Compound & Space group & System & Functional & Specific surface energy [J m-2] \\
\hline
Bi2BaB4O10 & P21/c & (010)-oriented surface, top layer a half layer of O, then O, BaBO2, B, BO, Bi, O, Bi, BO, 2 O, 2 O, BO, Bi, O, Bi, BO, B, BaBO2, O and 4 O & r²SCAN & 0.82 \\
LaOs4B4 & P42/n & (001) surface, ending in Os2B2 over La & r²SCAN & 2.96 \\
Mo3CuS4 & P-1 & (010)-oriented surface, top layer Cu, then S & r²SCAN & 0.44 \\
Ni5La2C3 & P4/mbm & (100)-oriented surface, top layer Ni, then La & r²SCAN & 1.90 \\